DFT results

When Sr6Ca12Mg (R-3) is calculated with r2SCAN, the resistivity–mean free path product along the worst axis is 28.7 ×10⁻¹⁶ Ω m².